Calculated properties

At the transition-state theory on RPBE with PBEsol's prefactor level, a single adatom of Ag at a step of type A (square microfacet) on Rh(111) (remark: the same calculation in r2SCAN+rVV10 missed its lab check on barriers) shows a hopping rate per path for step descent at 25 °C of 4.7e+07 s⁻¹, a hopping rate per path for step descent at 100 °C of 3.7e+08 s⁻¹, a hopping rate per path for step descent at 250 °C of 3.9e+09 s⁻¹ and a hopping rate per path for step descent at 400 °C of 1.4e+10 s⁻¹.